the gas-phase reaction Zr(NMe2)3(OMe) → Zr(NMe2)3 + OMe was studied in CCSD(T)//PBE0-D3(BJ) (remark: not checked against measurements), where its DH_298 (bond dissociation enthalpy) equals 483.9 kJ/mol.
Cl transfer from adsorbed Al(acac)Cl to the Al/Co-terminated CoAl(110) surface to leave adsorbed Al(acac) (acac: acetylacetonate) was studied in harmonic transition-state theory on rev-vdW-DF2 (remark: this method missed its lab check on barriers; the program warned about an electronic state), where its log10 of the rate constant of the forward reaction in s⁻¹ at 200 °C equals 9.5, its log10 of the rate constant of the forward reaction in s⁻¹ at 300 °C equals 10.5 and its log10 of the rate constant of the forward reaction in s⁻¹ at 400 °C equals 11.2.
Within LAK on r2SCAN geometries, an O atom (bonded to 1 In and 2 Zn at 1.86 to 2.06 Å) in amorphous oxide with a metal composition of In:Ga:Zn = 4:2:3 (quenched, defect-free, sample ID 3) (remark: such values missed their lab check; a learned potential made the glass; the sign means little, as η is near 1) is found to have an electric quadrupole coupling constant C_Q of the O-17 nucleus of -3.21 MHz.
the surface step MoHF4* + H* → MoF4* + H2* on the (110) face of molybdenum was studied in harmonic transition-state theory on rev-vdW-DF2 (remark: this method missed its lab check on barriers; only an estimate, as no saddle converged), where its log10 of the forward rate constant in s⁻¹ at 200 °C, per site at unit coverages equals -6.7, its log10 of the forward rate constant in s⁻¹ at 300 °C, per site at unit coverages equals -3.3, its log10 of the forward rate constant in s⁻¹ at 400 °C, per site at unit coverages equals -1.0 and its log10(k_rev/s⁻¹) at 300 °C, per site at unit coverages equals 0.3.
Within optB88-vdW//rev-vdW-DF2, the reaction CHC* → CH* + C* on Ru(0001) precovered with 3.9 CN per nm² (surface cell area 1.02 nm²) (remark: not checked against measurements) is found to have a reaction energy with each species adsorbed separately of -0.09 eV.
A C atom (bonded to H, 2 C and Co; one of 5 alike) of intact adsorbed CoCp(CO)2 on pristine Rh(111) (surface coverage 1.01 nm⁻²) was studied in PBEsol ΔSCF on r2SCAN+rVV10 geometries (remark: not checked against measurements; at best metastable, as a reacted form is lower), where its core-level C 1s binding-energy shift (relative to C bonded to H, 2 C and Co in gaseous CoCp(CO)2, after adding the adsorbate-free surface's work function) equals -1.65 eV.
Silicon interstitial at the 30° Shockley partial in silicon in Fd-3m (Burgers vector 1/6⟨112⟩, line along ⟨110⟩, glide plane (111), core structure: glide set, with its core atoms paired along the line, one defect per 15.4 Å of line) was studied in HSE06 on r2SCAN geometries (remark: the same calculation in r2SCAN missed its lab check), where its dislocation binding energy with the Fermi level at the middle of the band gap, positive if attractive, defect charge +2 in the bulk and 0 at the dislocation core equals 1.49 eV, its dislocation binding energy of the defect with charge +1, positive if attractive equals 1.32 eV and its dislocation binding energy of the defect with charge 0, positive if attractive equals 1.79 eV.
the aqueous cleavage of the Si-Si bond of SiH(OSiH3)2-SiH3 (a cluster model of silicon's native oxide) by HF (1 M etchant, 3 more waters treated explicitly, associative channel) was studied in ωB97M-V/SMD//B3LYP-D4 (remark: this method missed its lab check; in ωB97M-V/SMD it lies below a neighboring minimum, so is no barrier from that side), where its Gibbs free energy of TS3 (2 H transfers) relative to the separated reactants at 25 °C equals 61.1 kJ/mol.
Within r2SCAN+rVV10, a surface Hf atom (bonded to 6 O, and to As of the adsorbate; 3.3 Å below the adsorbate-free surface's top heavy atom) beside intact adsorbed AsH3 on amorphous HfO2 with 6.7 OH per nm² (coverage 0.84 per nm²) (remark: one small patch, and a learned potential made the glass) is found to have a minimum bond distance r_min(Hf–O) of 1.98 angstrom, a length of the longest hafnium–oxygen bond of 2.25 angstrom and a Hf(surface)-As(adsorbate) bond distance of 3.15 angstrom.
the reaction AlH(CH3)* → Al(CH3)* + H* on Al/Ni-terminated NiAl(110) was studied in harmonic transition-state theory on RPBE//rev-vdW-DF2, where its log10 of the rate constant of the forward reaction in s⁻¹ at 200 °C equals 12.5, its log10 of the rate constant of the forward reaction in s⁻¹ at 300 °C equals 12.6, its log10 of the rate constant of the forward reaction in s⁻¹ at 400 °C equals 12.7 and its log10(k_rev/s⁻¹) at 300 °C, per site at unit coverages equals 11.5.
Within LAK on r2SCAN geometries, a Ga atom (bonded to 5 O; 3.88 Å from the defect) at interstitial H (charge +1; as a hydroxyl; nearest metals Ga at 2.4 Å, Ga at 2.5 Å, Ga at 2.5 Å, Ga at 2.7 Å and Ga at 2.8 Å) in a-Ga2O3 (remark: such values missed their lab check; a learned potential made the glass) is found to have a quadrupole interaction constant C_Q of the ⁷¹Ga nucleus of -19.2 MHz.
The nearest metal to an H on metal at an O vacancy holding one H (charge -1; with two electrons trapped on metals) in amorphous oxide with a metal composition of In:Ga:Zn = 1:1:2 was studied in HSE06 ΔSCF on r2SCAN geometries (remark: not checked against measurements; a learned potential made the glass; most sites may ionize in a larger cell; some sites include a lasting rearrangement of the glass; most sites are probably less stable than at charge +1), where its 1-sigma scatter of the Ga 2p core-electron binding energy shift (ΔCEBE) across 5 sites where the atom concerned is gallium equals 0.29 eV.
a free pair of neutral neon and mercury atoms (lowest state found, referenced to the free atoms) was studied in scalar-relativistic r2SCAN (remark: not checked against measurements), where its interatomic potential at 0.25 Å equals 7691.1 eV, its interatomic potential at 0.3 Å equals 4935.6 eV, its interatomic potential at 0.35 Å equals 3324.5 eV, its interatomic potential at 0.4 Å equals 2330.5 eV, its interatomic potential at 0.45 Å equals 1676.2 eV and its interatomic potential at 0.5 Å equals 1225.4 eV.
An O atom (bonded to 2 In and 2 Zn; 3.91 Å from the defect) at interstitial H (charge +1; as a hydroxyl; nearest metals In at 2.4 Å, In at 2.7 Å, Zn at 2.8 Å, Ga at 2.8 Å and In at 2.9 Å) in a-InGaZnO4 was studied in LAK on r2SCAN geometries (remark: such values missed their lab check; a learned potential made the glass), where its electric quadrupole coupling constant C_Q of the O-17 nucleus equals 1.37 MHz.
Within RPBE + defect scattering theory, a substitutional gold dopant (Au_{Ir}) in iridium in Fm-3m (remark: spin-orbit coupling would change it) is found to have a dρ_0/dc (c → 0) of 2.47 μΩ cm per at.%.
Within PBEsol, antisite mixing between the sublattices of vanadium disilicide in P6_222 (degree of long-range order η = 0.90, 1 for perfect order, 0 for a random alloy) is found to have a minimum V–V nearest-neighbor distance of 2.43 angstrom, a minimum interatomic distance r_min for V-Si pairs of 2.37 angstrom and a minimum Si–Si nearest-neighbor distance of 2.37 angstrom.